Calculated properties

| compound | space group | case | experiment | method | remark | result |
|---|---|---|---|---|---|---|
| Be2GaPN4 | I-42m | (110) surface | - | r2SCAN | may be polar | E_surf 3.0 J/m2 |
| CaY6ThC10 | Pm | - | - | r2SCAN | - | crystallographic density D_x 5.18 g/cm^3; energy relative to competing phases 40 meV per atom; E_coh per atom 6.45 eV per atom; DOS at E_F 0.32 per eV per atom |
| InScNa2S4 | #10 | - | - | r2SCAN | - | shear modulus of elasticity 34 GPa; elastic modulus (E) 85 GPa |
| Al3InSb4(100) | #31 | - | - | r2SCAN+rVV10 | - | E_surf 0.6 J/m2 |
| Li2NbNi9Zn4Sb2 | I4/mmm | - | - | r2SCAN | - | computed band gap 0.0 eV |
| In2Zn3O6 | #11 | - | - | r2SCAN | - | incompressibility 144 GPa |
| Cr2V(213) | #139 | - | - | r2SCAN | - | work function 4.0 eV |
| NaLiZnB2O5 | P-1 | - | - | HSE06 | - | computed minimum direct band gap 5.75 eV |
| V4Ba9Sb2O24 | #164 | - | - | r2SCAN | - | net spin moment 0.0 μB/atom |
| ZnSnP2 | R-3m | - | ZnSnP2 (chalcopyrite, I-42d): density = 4.53 g/cm³ (from lattice constants) | r2SCAN+rVV10 | - | crystallographic density D_x 4.48 g/cm^3; energy relative to competing phases 133 meV per atom; E_coh per atom 3.19 eV per atom; DOS at E_F 0.31 per eV per atom |
| AlRuLu2 | #123 | - | - | r2SCAN, Reuss's bound at 300 K | - | r2SCAN Reuss-averaged bulk modulus at 300 K 91.5 GPa |
| Bi2GaIn | #122 | - | - | r2SCAN+rVV10 | - | enthalpy of formation 0.0 eV per atom |